DFT results

With HISS, we obtain for a near-interface V_O at Si(001)/SiO2, interface model 3 (2.0 Å into the amorphous SiO2 from interface 1, total charge 0, reaction: Si-Si + H2O → Si-OH + H-Si) (remark: one path at one site in one model; not checked against measurements) a ΔE‡ (forward) of 1.05 eV, an energy of the transition state relative to the final state of 2.47 eV and a reaction energy, ΔE of -1.42 eV. With HSE06, we obtain for an O vacancy near the interface of monoclinic HfO2(001) on amorphous SiO2 (6.0 Å into the amorphous SiO2 from interface 1, total charge 0, reaction: Si-Si + HF → Si-F + H-Si) (remark: one path at one site in one model; not checked against measurements) a ΔE‡ (forward) of 1.91 eV, an energy of the transition state relative to the final state of 2.84 eV and a reaction energy, ΔE of -0.93 eV. With RPBE, we obtain for a regular In–O bond near the Al2O3/cation-terminated In0.5Ga0.5As(001) interface (0.5 Å into the amorphous Al2O3 from interface 1, the upper cation-terminated (001) face of In0.5Ga0.5As against Al2O3, total charge 0, reaction: among the atoms of In-O + H2, a step that breaks As-In, As-In, Ga-O, In-O and H-H and forms In-O, In-O, Ga-H and O-H) (remark: one path at one site in one model; a more direct path may be much lower; not checked against measurements) a ΔE‡ (forward) of 0.50 eV. With HISS, we obtain for oxygen vacancy near the interface of silicon (001) with Si4O5N2 (1.9 Å into the amorphous Si4O5N2 from interface 1, total charge 0, reaction: Si-Si + HF → Si-F + H-Si) (remark: one path at one site in one model; not checked against measurements) a ΔE‡ (forward) of 0.80 eV, an energy of the transition state relative to the final state of 2.45 eV and a reaction energy, ΔE of -1.65 eV. With r2SCAN+rVV10, we obtain for a near-interface Ge dangling bond with two Si and one Ge back-bonds at SiO2 on strain-relaxed Si0.5Ge0.5(001) (0.9 Å into the Si0.5Ge0.5 from interface 1, total charge 0, reaction: Ge-H + H′2 → Ge-H′ + HH′) (remark: one path at one site in one model; HSE06 and r2SCAN have different tops; the same calculation in HSE06 missed its lab check) a ΔE‡ (forward) of 3.33 eV and an energy of the transition state relative to the final state of 3.33 eV. Calculations on a regular Si-O bond near the interface of SiO2 on the polar faces of 4H-SiC (model 3) (0.2 Å into the amorphous SiO2 from interface 1, the Si face, (0001), of 4H-SiC against SiO2, total charge 0, reaction: Si-O + HF → Si-F + H-O) with HISS (remark: one path at one site in one model; not checked against measurements) yield a ΔE‡ (forward) of 0.81 eV, an energy of the transition state relative to the final state of 1.67 eV and a reaction energy, ΔE of -0.86 eV. Calculations on a near-interface Ga dangling bond with three N back-bonds at SiO2 on both polar faces of Al0.25Ga0.75N (0.6 Å into the Al0.25Ga0.75N from interface 1, the metal face, (0001), of Al0.25Ga0.75N against SiO2, total charge 0, reaction: among the atoms of Ga-H + H2O, a step that breaks Ga-H, Ga-O and O-H and forms Al-O, Ga-O and H-H) with r2SCAN+rVV10 (remark: one path at one site in one model; a more direct path may be much lower; may include a change elsewhere in the stack; not checked against measurements) yield a ΔE‡ (forward) of 1.17 eV and an energy of the transition state relative to the final state of 0.24 eV. Calculations on an O vacancy near the interface of HfO2/SiO2 on Si(001) (model 2) (2.6 Å into the amorphous SiO2 from interface 1, the upper (001) face of Si against SiO2, total charge 0, reaction: Si-Si + H2O → Si-OH + H-Si) with HISS (remark: one path at one site in one model; may include a change elsewhere in the stack; not checked against measurements) yield a ΔE‡ (forward) of 0.96 eV, an energy of the transition state relative to the final state of 3.66 eV and a reaction energy, ΔE of -2.70 eV. With r2SCAN, we obtain for the •C≡Si3 defect near the Al2O3/4H-SiC(0001) interface (0.9 Å into the 4H-SiC from interface 2, the C face, (000-1), of 4H-SiC against Al2O3, total charge 0, reaction: C-H → bare C + H in a nearby bond) (remark: one path at one site in one model; may include a change elsewhere in the stack; the same calculation in HSE06 missed its lab check) a ΔE‡ (forward) of 3.06 eV, an energy of the transition state relative to the final state of 0.69 eV and a reaction energy, ΔE of 2.37 eV. With r2SCAN+rVV10, we obtain for a near-interface Si dangling bond with three Si back-bonds at Al2O3/Si(001) (0.5 Å into the Si from interface 2, the lower (001) face of Si against Al2O3, total charge 0, reaction: among the atoms of Si-Cl + H2O, a step that breaks Si-Cl, Al-O and O-H and forms Si-O, Al-Cl and O-H) (remark: one path at one site in one model; a more direct path may be much lower; not checked against measurements) a ΔE‡ (forward) of 0.46 eV. Calculations on Si dangling bond with two Si and one O back bonds near the Si(001)/HfO2 interface (0.4 Å into the Si from interface 1, the upper (001) face of Si against HfO2, total charge 0, reaction: Si-H + H2O → Si-OH + H2) with r2SCAN (remark: one path at one site in one model; more than one step, with one saddle converged; the reactants have a lower arrangement; the start differs between HSE06 and r2SCAN; not checked against measurements) yield a ΔE‡ (forward) of 0.98 eV. Calculations on an O vacancy near the interface of amorphous Al2O3 on amorphous SiO2 (5.2 Å into the amorphous Al2O3 from interface 1, total charge 0, reaction: among the atoms of the O vacancy + H2, a step that breaks Al-O, Al-H, Al-H, Al-O, Al-H and Al-O and forms Al-O, Al-O, Al-O and Al-H) with r2SCAN (remark: one path at one site in one model; a more direct path may be much lower; more than one step, with one saddle converged; not checked against measurements) yield a ΔE‡ (forward) of 0.94 eV.